Computed values

formula; symmetry; system; functional; remark; result
orthorhombic InGaB2Sb4; Amm2; -; vdW-DF-C09; doubtful: it includes the strain energy of another functional's geometry; formation energy 0.3 eV per atom
trigonal GeSi5C5Sn; P3m1; at 20 GPa; DFT (PBEsol); -; volume 11 Å³ per atom
rhombohedral Sr3Be3Sb2AsH3; R3; -; DFT (PBEsol); -; bulk modulus 56 GPa
hexagonal ScPt2Zn3; P6/mmm; -; DFT (PBEsol); without LO-TO splitting; highest zone-center phonon 296 cm⁻¹
monoclinic BiSbTe3; P2/m; -; TPSSh; -; calculated band gap 0.6 eV
Ag2TeI4; I4/m; -; DFT (PBEsol); -; bulk modulus 12 GPa
tetragonal MoTaN; P4/nmm; in the ZrTaN lattice; mBEEF; -; density of states within about 0.2 eV of the Fermi level 0.599 states/eV per atom
trigonal Al2CF2; P-3m1; -; DFT (LDA); -; electron effective mass 0.47 electron masses